Relaxed structures from a DFT study of these cases, among others:
- the reaction Cl(surface) + HF(g) → F(surface) + HCl(g) on Si0.5Ge0.5(100)-(2×1), with one Cl on each dimer atom, after replacing 0.8 Cl per nm² by F
- the reaction Cl(surface) + 1/2 F2(g) → F(surface) + 1/2 Cl2(g) on Si0.5Ge0.5(100)-(2×1), with one Cl on each dimer atom, after replacing 0.8 Cl per nm² by F
- the removal of one surface atom as SiF(g) on Si0.5Ge0.5(100)-(2×1), with one Cl on each dimer atom, after replacing 0.8 Cl per nm² by F
- the removal of one surface atom as SiCl(g) on Si0.5Ge0.5(100)-(2×1), with one Cl on each dimer atom
- the removal of one surface atom as GeCl(g) on Si0.5Ge0.5(100)-(2×1), with one Cl on each dimer atom
- the reaction Cl(surface) + HF(g) → F(surface) + HCl(g) on Si0.5Ge0.5(100)-(2×1), with one Cl on each dimer atom, after replacing 1.6 Cl per nm² by F
- the reaction Cl(surface) + 1/2 F2(g) → F(surface) + 1/2 Cl2(g) on Si0.5Ge0.5(100)-(2×1), with one Cl on each dimer atom, after replacing 1.6 Cl per nm² by F
- the removal of one surface atom as SiF(g) on Si0.5Ge0.5(100)-(2×1), with one Cl on each dimer atom, after replacing 1.6 Cl per nm² by F

They can include metastable forms and reference structures, such as a clean host or a free molecule. Learned potentials proposed many of the starting structures, and made any amorphous part.

The starting surface (Cl8Ge28H16Si28), relaxed in r2SCAN+rVV10 with the first 32 atoms held:
80
Lattice="11.0667 0 0 0 11.0667 0 0 0 31" pbc="T T F"
H 3.596 0.844 2.008
H 9.13 0.837 2.006
H 4.705 1.918 2.013
H 10.255 1.961 2.027
H 0.814 3.578 2.035
H 6.37 3.603 2.013
H 1.926 4.693 2.019
H 7.489 4.716 2.039
H 9.122 6.337 2.039
H 3.593 6.367 2
H 4.722 7.495 2.027
H 10.248 7.492 2.04
H 0.82 9.111 2.042
H 6.348 9.117 2.04
H 1.931 10.231 2.012
H 7.464 10.232 2.009
Ge 2.767 0 2.954
Ge 8.3 0 2.954
Si 0 2.767 2.954
Ge 5.533 2.767 2.954
Ge 2.767 5.533 2.954
Si 8.3 5.533 2.954
Si 0 8.3 2.954
Si 5.533 8.3 2.954
Si 1.383 1.383 4.337
Ge 6.917 1.383 4.337
Si 4.15 4.15 4.337
Ge 9.683 4.15 4.337
Si 1.383 6.917 4.337
Si 6.917 6.917 4.337
Ge 4.15 9.683 4.337
Ge 9.683 9.683 4.337
Si 2.725 2.804 5.668
Si 0.047 5.513 5.698
Ge 5.537 5.533 5.717
Ge 2.753 8.28 5.736
Si 8.258 8.301 5.682
Si 5.546 11.047 5.71
Ge 0.002 0.044 5.757
Ge 8.331 2.743 5.781
Ge 4.114 1.382 6.987
Ge 9.659 6.897 6.987
Si 1.366 4.126 7.121
Si 6.937 4.164 7.062
Si 1.399 9.701 7.06
Si 9.715 1.4 7.217
Ge 4.164 6.923 7.21
Ge 6.905 9.664 7.157
Ge 5.537 2.774 8.368
Si 8.28 5.541 8.376
Ge 11.053 8.321 8.366
Si 2.769 11.056 8.376
Si 0.035 2.766 8.566
Ge 2.73 5.492 8.591
Si 5.538 8.306 8.631
Ge 8.338 11.06 8.614
Si 1.435 1.296 9.826
Si 6.97 6.846 9.85
Si 4.103 9.767 9.848
Ge 6.833 1.415 9.926
Ge 4.22 4.099 9.935
Ge 9.655 4.229 9.862
Ge 1.296 6.964 9.919
Si 9.774 9.628 9.897
Si 5.016 0.444 11.128
Ge 3.271 2.181 11.114
Ge 7.763 3.324 11.132
Si 6.04 5.093 11.126
Si 10.551 6.035 11.149
Ge 8.815 7.778 11.091
Ge 2.248 8.879 11.095
Si 0.482 10.607 11.08
Cl 11.05 0.066 12.995
Cl 5.554 5.621 13.043
Cl 5.503 10.997 13.047
Cl 2.719 2.684 13.143
Cl 11.018 5.534 13.075
Cl 8.259 8.313 13.112
Cl 2.757 8.394 13.14
Cl 8.279 2.839 13.174

The surface at one coverage (Cl7FGe28H16Si28), relaxed in r2SCAN+rVV10 with the first 32 atoms held:
80
Lattice="11.0667 0 0 0 11.0667 0 0 0 31" pbc="T T F"
H 3.596 0.844 2.008
H 9.13 0.837 2.006
H 4.705 1.918 2.013
H 10.255 1.961 2.027
H 0.814 3.578 2.035
H 6.37 3.603 2.013
H 1.926 4.693 2.019
H 7.489 4.716 2.039
H 9.122 6.337 2.039
H 3.593 6.367 2
H 4.722 7.495 2.027
H 10.248 7.492 2.04
H 0.82 9.111 2.042
H 6.348 9.117 2.04
H 1.931 10.231 2.012
H 7.464 10.232 2.009
Ge 2.767 0 2.954
Ge 8.3 0 2.954
Si 0 2.767 2.954
Ge 5.533 2.767 2.954
Ge 2.767 5.533 2.954
Si 8.3 5.533 2.954
Si 0 8.3 2.954
Si 5.533 8.3 2.954
Si 1.383 1.383 4.337
Ge 6.917 1.383 4.337
Si 4.15 4.15 4.337
Ge 9.683 4.15 4.337
Si 1.383 6.917 4.337
Si 6.917 6.917 4.337
Ge 4.15 9.683 4.337
Ge 9.683 9.683 4.337
Si 2.724 2.807 5.668
Si 0.047 5.514 5.697
Ge 5.537 5.53 5.719
Ge 2.753 8.28 5.736
Si 8.26 8.301 5.682
Si 5.546 11.048 5.709
Ge 0.002 0.044 5.758
Ge 8.331 2.743 5.78
Ge 4.114 1.385 6.984
Ge 9.661 6.898 6.988
Si 1.365 4.127 7.122
Si 6.937 4.16 7.066
Si 1.401 9.702 7.06
Si 9.716 1.403 7.216
Ge 4.161 6.919 7.208
Ge 6.905 9.666 7.155
Ge 5.536 2.768 8.373
Si 8.281 5.54 8.375
Ge 11.057 8.321 8.367
Si 2.77 11.062 8.373
Si 0.033 2.77 8.568
Ge 2.726 5.492 8.594
Si 5.537 8.305 8.622
Ge 8.338 11.063 8.612
Si 1.433 1.3 9.825
Si 6.967 6.846 9.843
Si 4.103 9.765 9.837
Ge 6.836 1.411 9.936
Ge 4.216 4.097 9.935
Ge 9.653 4.234 9.867
Ge 1.292 6.964 9.927
Si 9.773 9.63 9.89
Si 5.008 0.44 11.122
Ge 3.268 2.181 11.118
Ge 7.759 3.328 11.132
Si 6.036 5.096 11.122
Ge 8.803 7.79 11.086
Ge 2.25 8.886 11.089
Si 0.479 10.611 11.077
Si 10.541 6.044 11.157
F 5.374 0.022 12.617
Cl 11.048 0.07 12.992
Cl 5.554 5.627 13.038
Cl 2.716 2.684 13.148
Cl 11.003 5.551 13.086
Cl 8.208 8.37 13.083
Cl 2.81 8.453 13.133
Cl 8.255 2.834 13.177

The surface at one coverage (Cl6F2Ge28H16Si28), relaxed in r2SCAN+rVV10 with the first 32 atoms held:
80
Lattice="11.0667 0 0 0 11.0667 0 0 0 31" pbc="T T F"
H 3.596 0.844 2.008
H 9.13 0.837 2.006
H 4.705 1.918 2.013
H 10.255 1.961 2.027
H 0.814 3.578 2.035
H 6.37 3.603 2.013
H 1.926 4.693 2.019
H 7.489 4.716 2.039
H 9.122 6.337 2.039
H 3.593 6.367 2
H 4.722 7.495 2.027
H 10.248 7.492 2.04
H 0.82 9.111 2.042
H 6.348 9.117 2.04
H 1.931 10.231 2.012
H 7.464 10.232 2.009
Ge 2.767 0 2.954
Ge 8.3 0 2.954
Si 0 2.767 2.954
Ge 5.533 2.767 2.954
Ge 2.767 5.533 2.954
Si 8.3 5.533 2.954
Si 0 8.3 2.954
Si 5.533 8.3 2.954
Si 1.383 1.383 4.337
Ge 6.917 1.383 4.337
Si 4.15 4.15 4.337
Ge 9.683 4.15 4.337
Si 1.383 6.917 4.337
Si 6.917 6.917 4.337
Ge 4.15 9.683 4.337
Ge 9.683 9.683 4.337
Si 2.724 2.807 5.666
Si 0.046 5.517 5.698
Ge 5.537 5.53 5.718
Ge 2.755 8.278 5.734
Si 8.259 8.302 5.681
Si 5.546 11.049 5.709
Ge 0.002 0.044 5.757
Ge 8.33 2.743 5.78
Ge 4.113 1.385 6.982
Ge 9.662 6.903 6.99
Si 1.367 4.13 7.119
Si 6.936 4.161 7.065
Si 1.403 9.701 7.055
Si 9.715 1.401 7.214
Ge 4.163 6.918 7.207
Ge 6.905 9.665 7.153
Ge 5.532 2.772 8.371
Si 8.281 5.542 8.371
Ge 11.061 8.326 8.369
Si 2.77 11.058 8.366
Si 0.035 2.771 8.558
Ge 2.728 5.492 8.594
Si 5.539 8.302 8.621
Ge 8.337 11.062 8.609
Si 1.434 1.302 9.811
Si 6.968 6.844 9.843
Si 4.104 9.762 9.829
Ge 6.834 1.411 9.926
Ge 4.216 4.098 9.941
Ge 9.657 4.234 9.858
Ge 1.297 6.965 9.925
Si 9.771 9.634 9.894
Si 5.006 0.44 11.112
Ge 3.263 2.175 11.11
Ge 7.766 3.322 11.122
Si 6.043 5.092 11.125
Ge 8.805 7.787 11.082
Ge 2.256 8.886 11.089
Si 0.49 10.611 11.067
Si 10.544 6.044 11.151
F 5.375 0.022 12.605
F 0.128 11.027 12.564
Cl 5.568 5.621 13.043
Cl 2.653 2.632 13.133
Cl 8.299 2.795 13.148
Cl 11.004 5.554 13.08
Cl 8.226 8.382 13.078
Cl 2.823 8.454 13.13

The surface at one coverage (Cl4F4Ge28H16Si28), relaxed in r2SCAN+rVV10 with the first 32 atoms held:
80
Lattice="11.0667 0 0 0 11.0667 0 0 0 31" pbc="T T F"
H 3.596 0.844 2.008
H 9.13 0.837 2.006
H 4.705 1.918 2.013
H 10.255 1.961 2.027
H 0.814 3.578 2.035
H 6.37 3.603 2.013
H 1.926 4.693 2.019
H 7.489 4.716 2.039
H 9.122 6.337 2.039
H 3.593 6.367 2
H 4.722 7.495 2.027
H 10.248 7.492 2.04
H 0.82 9.111 2.042
H 6.348 9.117 2.04
H 1.931 10.231 2.012
H 7.464 10.232 2.009
Ge 2.767 0 2.954
Ge 8.3 0 2.954
Si 0 2.767 2.954
Ge 5.533 2.767 2.954
Ge 2.767 5.533 2.954
Si 8.3 5.533 2.954
Si 0 8.3 2.954
Si 5.533 8.3 2.954
Si 1.383 1.383 4.337
Ge 6.917 1.383 4.337
Si 4.15 4.15 4.337
Ge 9.683 4.15 4.337
Si 1.383 6.917 4.337
Si 6.917 6.917 4.337
Ge 4.15 9.683 4.337
Ge 9.683 9.683 4.337
Si 2.725 2.807 5.667
Si 0.046 5.517 5.698
Ge 5.538 5.529 5.718
Ge 2.754 8.277 5.734
Si 8.259 8.304 5.68
Si 5.545 11.052 5.71
Ge 0.003 0.041 5.758
Ge 8.331 2.741 5.78
Ge 4.115 1.389 6.988
Ge 9.661 6.904 6.987
Si 1.367 4.13 7.117
Si 6.937 4.159 7.064
Si 1.401 9.697 7.059
Si 9.714 1.398 7.213
Ge 4.163 6.918 7.205
Ge 6.906 9.669 7.152
Ge 5.537 2.776 8.381
Si 8.283 5.541 8.367
Ge 11.056 8.323 8.376
Si 2.77 11.057 8.366
Si 0.035 2.767 8.553
Ge 2.729 5.49 8.591
Si 5.539 8.306 8.615
Ge 8.337 11.062 8.613
Si 1.432 1.299 9.81
Ge 9.658 4.228 9.849
Si 6.969 6.851 9.832
Si 4.106 9.764 9.829
Ge 6.837 1.412 9.937
Ge 4.213 4.103 9.949
Ge 1.301 6.961 9.927
Si 9.768 9.633 9.903
Si 5.003 0.442 11.116
Ge 3.258 2.177 11.108
Ge 7.773 3.328 11.125
Si 6.051 5.097 11.114
Si 10.537 6.04 11.136
Ge 8.8 7.783 11.083
Ge 2.261 8.882 11.086
Si 0.493 10.608 11.071
F 5.366 0.022 12.61
F 5.698 5.521 12.609
F 10.885 5.637 12.637
F 0.135 11.026 12.568
Cl 2.633 2.666 13.117
Cl 8.177 8.33 13.079
Cl 2.833 8.403 13.114
Cl 8.347 2.854 13.152

The surface at one coverage (Cl2F6Ge28H16Si28), relaxed in r2SCAN+rVV10 with the first 32 atoms held:
80
Lattice="11.0667 0 0 0 11.0667 0 0 0 31" pbc="T T F"
H 3.596 0.844 2.008
H 9.13 0.837 2.006
H 4.705 1.918 2.013
H 10.255 1.961 2.027
H 0.814 3.578 2.035
H 6.37 3.603 2.013
H 1.926 4.693 2.019
H 7.489 4.716 2.039
H 9.122 6.337 2.039
H 3.593 6.367 2
H 4.722 7.495 2.027
H 10.248 7.492 2.04
H 0.82 9.111 2.042
H 6.348 9.117 2.04
H 1.931 10.231 2.012
H 7.464 10.232 2.009
Ge 2.767 0 2.954
Ge 8.3 0 2.954
Si 0 2.767 2.954
Ge 5.533 2.767 2.954
Ge 2.767 5.533 2.954
Si 8.3 5.533 2.954
Si 0 8.3 2.954
Si 5.533 8.3 2.954
Si 1.383 1.383 4.337
Ge 6.917 1.383 4.337
Si 4.15 4.15 4.337
Ge 9.683 4.15 4.337
Si 1.383 6.917 4.337
Si 6.917 6.917 4.337
Ge 4.15 9.683 4.337
Ge 9.683 9.683 4.337
Ge 0.023 0.02 5.745
Si 5.535 0.006 5.707
Si 2.721 2.809 5.684
Si 0.035 5.513 5.699
Ge 5.541 5.54 5.716
Ge 2.755 8.274 5.735
Si 8.254 8.299 5.69
Ge 8.35 2.73 5.781
Ge 4.129 1.403 7.023
Si 6.954 4.166 7.046
Ge 9.643 6.879 7.011
Si 1.324 4.12 7.124
Si 1.434 9.709 7.072
Ge 6.876 9.684 7.133
Si 9.748 1.369 7.19
Ge 4.144 6.91 7.21
Ge 11.052 8.321 8.349
Si 2.776 0.019 8.409
Ge 5.567 2.844 8.407
Si 8.257 5.529 8.449
Ge 8.334 0.008 8.587
Si 0.027 2.723 8.581
Ge 2.724 5.435 8.581
Si 5.49 8.357 8.595
Si 6.887 6.9 9.81
Si 1.522 1.365 9.877
Ge 6.929 1.537 9.915
Ge 9.25 3.729 9.903
Ge 1.268 6.899 9.903
Si 9.752 9.618 9.866
Si 4.13 9.831 9.874
Ge 4.107 3.994 9.99
Ge 10.21 5.862 10.696
Si 0.455 10.651 11.01
Si 5.558 5.488 11.147
Ge 8.69 7.832 11.076
Ge 2.202 8.903 11.098
Si 4.939 0.659 11.186
Ge 3.107 2.302 11.534
F 6.533 4.638 12.087
F 4.694 6.423 12.105
F 5.423 0.086 12.603
Cl 10.97 0.068 12.941
Cl 2.599 8.551 13.192
Si 8.316 8.175 13.376
F 7.857 9.648 13.671
F 7.197 7.196 13.89
F 9.627 7.887 14.197

The surface at one coverage (Cl2F6Ge28H16Si28), relaxed in r2SCAN+rVV10 with the first 32 atoms held:
80
Lattice="11.0667 0 0 0 11.0667 0 0 0 31" pbc="T T F"
H 3.596 0.844 2.008
H 9.13 0.837 2.006
H 4.705 1.918 2.013
H 10.255 1.961 2.027
H 0.814 3.578 2.035
H 6.37 3.603 2.013
H 1.926 4.693 2.019
H 7.489 4.716 2.039
H 9.122 6.337 2.039
H 3.593 6.367 2
H 4.722 7.495 2.027
H 10.248 7.492 2.04
H 0.82 9.111 2.042
H 6.348 9.117 2.04
H 1.931 10.231 2.012
H 7.464 10.232 2.009
Ge 2.767 0 2.954
Ge 8.3 0 2.954
Si 0 2.767 2.954
Ge 5.533 2.767 2.954
Ge 2.767 5.533 2.954
Si 8.3 5.533 2.954
Si 0 8.3 2.954
Si 5.533 8.3 2.954
Si 1.383 1.383 4.337
Ge 6.917 1.383 4.337
Si 4.15 4.15 4.337
Ge 9.683 4.15 4.337
Si 1.383 6.917 4.337
Si 6.917 6.917 4.337
Ge 4.15 9.683 4.337
Ge 9.683 9.683 4.337
Si 2.734 2.807 5.679
Si 0.059 5.505 5.697
Ge 5.542 5.531 5.723
Ge 2.735 8.288 5.74
Si 8.252 8.306 5.678
Si 5.547 11.045 5.711
Ge 0.005 0.028 5.752
Ge 8.328 2.759 5.778
Ge 4.128 1.377 6.998
Ge 9.67 6.908 6.964
Si 1.376 4.133 7.139
Si 6.939 4.175 7.095
Si 1.385 9.698 7.095
Si 9.73 1.415 7.175
Ge 4.136 6.902 7.199
Ge 6.896 9.654 7.163
Si 2.752 0.015 8.379
Ge 5.496 2.83 8.412
Si 8.323 5.581 8.396
Ge 11.01 8.3 8.399
Ge 8.321 0.057 8.556
Si 0.072 2.713 8.55
Ge 2.75 5.482 8.637
Si 5.486 8.311 8.63
Si 6.68 6.582 9.726
Ge 9.678 4.169 9.833
Si 9.769 9.732 9.832
Si 4.065 9.798 9.846
Si 1.565 1.384 9.877
Ge 1.301 6.994 9.937
Ge 6.767 1.343 9.966
Ge 4.139 4.017 10.052
Ge 7.538 3.475 10.774
Si 0.51 10.672 11.031
Cl 8.495 8.595 11.082
Ge 2.235 8.921 11.121
Si 4.833 0.539 11.155
Si 11.009 5.553 11.249
Ge 5.902 5.217 11.523
Ge 3.109 2.297 11.61
F 0.909 4.58 12.063
F 10.112 6.271 12.345
F 5.354 11.025 12.568
Cl 10.981 0.111 12.948
Si 2.805 8.354 13.33
F 4.191 7.596 13.363
F 1.724 7.374 13.933
F 2.917 9.601 14.281

The surface at one coverage (F8Ge28H16Si28), relaxed in r2SCAN+rVV10 with the first 32 atoms held:
80
Lattice="11.0667 0 0 0 11.0667 0 0 0 31" pbc="T T F"
H 3.596 0.844 2.008
H 9.13 0.837 2.006
H 4.705 1.918 2.013
H 10.255 1.961 2.027
H 0.814 3.578 2.035
H 6.37 3.603 2.013
H 1.926 4.693 2.019
H 7.489 4.716 2.039
H 9.122 6.337 2.039
H 3.593 6.367 2
H 4.722 7.495 2.027
H 10.248 7.492 2.04
H 0.82 9.111 2.042
H 6.348 9.117 2.04
H 1.931 10.231 2.012
H 7.464 10.232 2.009
Ge 2.767 0 2.954
Ge 8.3 0 2.954
Si 0 2.767 2.954
Ge 5.533 2.767 2.954
Ge 2.767 5.533 2.954
Si 8.3 5.533 2.954
Si 0 8.3 2.954
Si 5.533 8.3 2.954
Si 1.383 1.383 4.337
Ge 6.917 1.383 4.337
Si 4.15 4.15 4.337
Ge 9.683 4.15 4.337
Si 1.383 6.917 4.337
Si 6.917 6.917 4.337
Ge 4.15 9.683 4.337
Ge 9.683 9.683 4.337
Si 5.529 0.003 5.704
Si 2.757 2.777 5.693
Si 0.038 5.52 5.699
Ge 5.543 5.523 5.706
Ge 2.695 8.335 5.739
Si 8.297 8.257 5.701
Ge 0.056 11.064 5.744
Ge 8.267 2.806 5.768
Si 9.729 1.424 7.005
Ge 4.141 1.36 7.104
Si 1.371 4.131 7.062
Ge 4.133 6.944 7.078
Ge 9.686 6.851 7.104
Ge 6.896 9.66 7.056
Si 6.889 4.199 7.167
Si 1.405 9.709 7.223
Ge 8.385 0.055 8.357
Si 11.055 2.732 8.403
Ge 2.754 5.513 8.463
Si 8.286 5.5 8.549
Si 5.485 8.316 8.456
Si 2.812 0.006 8.588
Ge 5.534 2.785 8.566
Ge 11.059 8.261 8.56
Si 1.4 1.476 9.822
Si 6.892 6.981 9.784
Si 9.632 9.716 9.807
Ge 7.191 1.523 9.879
Ge 9.358 3.746 9.904
Si 4.217 9.669 9.927
Ge 4.018 4.087 9.988
Ge 1.425 6.899 10.024
Ge 0.48 4.654 10.749
Si 0.02 0.016 11.023
Si 5.476 5.628 11.083
Ge 7.8 8.826 11.063
Si 6.138 10.662 11.071
Ge 2.276 3.056 11.503
Ge 2.842 8.354 11.689
F 1.025 10.076 11.825
F 4.534 6.663 11.937
F 10.304 0.79 12.178
F 6.336 4.898 12.212
F 5.743 10.973 12.595
F 9.61 6.837 12.836
Si 8.628 8.05 13.116
F 9.472 9.142 13.877
F 7.512 7.527 14.095

The surface at one coverage (F8Ge28H16Si28), relaxed in r2SCAN+rVV10 with the first 32 atoms held:
80
Lattice="11.0667 0 0 0 11.0667 0 0 0 31" pbc="T T F"
H 3.596 0.844 2.008
H 9.13 0.837 2.006
H 4.705 1.918 2.013
H 10.255 1.961 2.027
H 0.814 3.578 2.035
H 6.37 3.603 2.013
H 1.926 4.693 2.019
H 7.489 4.716 2.039
H 9.122 6.337 2.039
H 3.593 6.367 2
H 4.722 7.495 2.027
H 10.248 7.492 2.04
H 0.82 9.111 2.042
H 6.348 9.117 2.04
H 1.931 10.231 2.012
H 7.464 10.232 2.009
Ge 2.767 0 2.954
Ge 8.3 0 2.954
Si 0 2.767 2.954
Ge 5.533 2.767 2.954
Ge 2.767 5.533 2.954
Si 8.3 5.533 2.954
Si 0 8.3 2.954
Si 5.533 8.3 2.954
Si 1.383 1.383 4.337
Ge 6.917 1.383 4.337
Si 4.15 4.15 4.337
Ge 9.683 4.15 4.337
Si 1.383 6.917 4.337
Si 6.917 6.917 4.337
Ge 4.15 9.683 4.337
Ge 9.683 9.683 4.337
Si 2.735 2.807 5.676
Si 0.056 5.508 5.696
Ge 5.542 5.532 5.721
Ge 2.738 8.288 5.738
Si 8.252 8.305 5.677
Si 5.549 11.044 5.71
Ge 0.004 0.03 5.752
Ge 8.33 2.753 5.781
Ge 4.129 1.377 6.993
Ge 9.676 6.917 6.966
Si 1.373 4.132 7.132
Si 6.941 4.177 7.09
Si 1.39 9.702 7.087
Si 9.725 1.405 7.186
Ge 4.14 6.902 7.199
Ge 6.899 9.655 7.162
Si 2.754 0.015 8.374
Ge 5.496 2.833 8.406
Si 8.324 5.586 8.392
Ge 11.014 8.322 8.394
Si 0.071 2.713 8.546
Ge 8.326 0.035 8.577
Ge 2.745 5.482 8.625
Si 5.493 8.318 8.635
Si 6.643 6.545 9.698
Ge 9.682 4.172 9.828
Si 4.064 9.802 9.845
Si 1.553 1.374 9.869
Ge 1.308 6.999 9.916
Si 9.761 9.701 9.87
Ge 6.76 1.34 9.958
Ge 4.112 4.002 10.034
Ge 7.541 3.47 10.755
F 8.806 8.76 10.778
Si 0.516 10.663 11.04
Ge 2.242 8.914 11.118
Si 4.819 0.551 11.154
Si 10.945 5.633 11.228
Ge 5.893 5.202 11.495
Ge 3.084 2.301 11.609
F 9.963 6.475 12.15
F 0.751 4.726 12.201
F 0.12 0.002 12.544
F 5.342 11.043 12.567
F 4.242 7.603 13.337
Si 2.836 8.322 13.312
F 1.783 7.303 13.899
F 2.909 9.557 14.282

The surface at one coverage (F8Ge28H16Si28), relaxed in r2SCAN+rVV10 with the first 32 atoms held:
80
Lattice="11.0667 0 0 0 11.0667 0 0 0 31" pbc="T T F"
H 3.596 0.844 2.008
H 9.13 0.837 2.006
H 4.705 1.918 2.013
H 10.255 1.961 2.027
H 0.814 3.578 2.035
H 6.37 3.603 2.013
H 1.926 4.693 2.019
H 7.489 4.716 2.039
H 9.122 6.337 2.039
H 3.593 6.367 2
H 4.722 7.495 2.027
H 10.248 7.492 2.04
H 0.82 9.111 2.042
H 6.348 9.117 2.04
H 1.931 10.231 2.012
H 7.464 10.232 2.009
Ge 2.767 0 2.954
Ge 8.3 0 2.954
Si 0 2.767 2.954
Ge 5.533 2.767 2.954
Ge 2.767 5.533 2.954
Si 8.3 5.533 2.954
Si 0 8.3 2.954
Si 5.533 8.3 2.954
Si 1.383 1.383 4.337
Ge 6.917 1.383 4.337
Si 4.15 4.15 4.337
Ge 9.683 4.15 4.337
Si 1.383 6.917 4.337
Si 6.917 6.917 4.337
Ge 4.15 9.683 4.337
Ge 9.683 9.683 4.337
Si 2.735 2.807 5.678
Si 0.056 5.508 5.697
Ge 5.542 5.532 5.722
Ge 2.737 8.288 5.738
Si 8.252 8.305 5.678
Si 5.549 11.044 5.711
Ge 0.004 0.03 5.753
Ge 8.33 2.753 5.782
Ge 4.129 1.377 6.996
Ge 9.675 6.917 6.968
Si 1.373 4.132 7.134
Si 6.941 4.177 7.09
Si 1.39 9.702 7.089
Si 9.725 1.405 7.187
Ge 4.139 6.903 7.2
Ge 6.899 9.655 7.164
Si 2.755 0.014 8.379
Ge 5.495 2.836 8.408
Si 8.324 5.586 8.396
Ge 11.013 8.323 8.397
Si 0.072 2.712 8.549
Ge 8.326 0.035 8.579
Ge 2.745 5.482 8.628
Si 5.492 8.316 8.639
Si 6.645 6.546 9.704
Ge 9.683 4.171 9.832
Si 1.553 1.374 9.873
Ge 1.307 7 9.919
Si 9.758 9.702 9.874
Si 4.066 9.802 9.852
Ge 6.76 1.344 9.958
Ge 4.114 4.004 10.039
Ge 7.543 3.47 10.763
F 8.803 8.762 10.783
Si 0.514 10.664 11.044
Ge 2.241 8.915 11.122
Si 4.822 0.554 11.158
Si 10.942 5.637 11.231
Ge 5.892 5.202 11.501
Ge 3.086 2.302 11.61
F 9.953 6.479 12.146
F 0.746 4.735 12.212
F 0.118 0.003 12.548
F 5.351 11.051 12.572
Si 2.802 8.311 13.322
F 4.162 7.506 13.354
F 1.687 7.365 13.916
F 2.951 9.549 14.28
